DFT results

| Crystal | Symmetry | Functional | Result |
|---|---|---|---|
| orthorhombic zirconium nickel boride (ZrNiB₄) | Cmmm | r²SCAN | imaginary part of the interband dielectric function at 0.5 eV 64; imaginary part of the interband dielectric function at 0.75 eV 40; imaginary part of the interband dielectric function at 1 eV 30; imaginary part of the interband dielectric function at 1.25 eV 24; imaginary part of the interband dielectric function at 1.5 eV 19; imaginary part of the interband dielectric function at 2 eV 16 |
| monoclinic Y₄RuPt intermetallic | C2/c | r²SCAN | imaginary part of the interband dielectric function at 3 eV 13; imaginary part of the interband dielectric function at 5 eV 7.1 |
| monoclinic Hf₃Zn₂Ga₄ intermetallic | C2/m | r²SCAN | imaginary part of the interband dielectric function at 3 eV 17; imaginary part of the interband dielectric function at 5 eV 14 |
| hexagonal Y₃Mg₃Ag₂Zn intermetallic | P-62m | r²SCAN | imaginary part of the interband dielectric function at 0.5 eV 88; imaginary part of the interband dielectric function at 0.75 eV 44; imaginary part of the interband dielectric function at 1 eV 26; imaginary part of the interband dielectric function at 1.25 eV 26; imaginary part of the interband dielectric function at 1.5 eV 24; imaginary part of the interband dielectric function at 2 eV 15 |